First-principles data

According to r²SCAN, an O atom (bonded to 2 Ga and 1 Zn; 3.37 Å from the defect) at an O vacancy (charge +2; the missing O was bonded to 1 In and 2 Zn; nearest metals Zn at 2.6 Å, Zn at 2.7 Å, In at 3.1 Å, Zn at 3.5 Å and Ga at 3.6 Å) in amorphous InGaZnO4 (cooled at 270 K/ps) (remark: such values missed their lab check; a learned potential made the glass; includes a lasting rearrangement of the glass; the sign means little, as η is near 1) has a ¹⁷O QCC (C_Q) of 3.48 MHz and a quadrupolar asymmetry parameter η_Q of 0.90.
At the r²SCAN+rVV10 level, Me2O adsorbed on α-cristobalite SiO2(101) with 4.9 single silanols per nm² (molecular adsorption, coverage 0.61 nm⁻²) shows a surface deformation energy of 0.17 eV, an adsorbate strain energy (distortion/interaction analysis) of 0.02 eV, an interaction energy of adsorbate and substrate frozen in their adsorbed geometries of -0.87 eV and a nonlocal dispersion component of E_ads of -0.18 eV.
At the harmonic transition-state theory on RPBE//rev-vdW-DF2 level, the surface step Ru(C₂H₅)* + H* → Ru* + C₂H₆* on the Ru(101̄1) surface (remark: the saddle is only one stage's, and another may be higher; DFT didn't follow the whole path) shows a log10(k_f/s⁻¹) at 200 °C, per site at unit coverages of 3.0, a log10(k_f/s⁻¹) at 300 °C, per site at unit coverages of 4.8, a log10(k_f/s⁻¹) at 400 °C, per site at unit coverages of 6.1 and a lg(k_rev/s⁻¹) at 300 °C, site-normalised, unit coverages of 10.4.
At the HSE06 ΔSCF on r²SCAN+rVV10 geometries level, an N atom (bonded to 3 C, and to Si of the surface) of intact adsorbed NMe3 on adsorbate-free Si(100) with buckled Si-Si dimers in a p(2×2) arrangement (coverage 0.85 × 10¹⁴ cm⁻²) (remark: not checked against measurements) shows a core-level N 1s binding-energy shift (relative to N bonded to 3 C in gaseous NMe3) of 1.62 eV.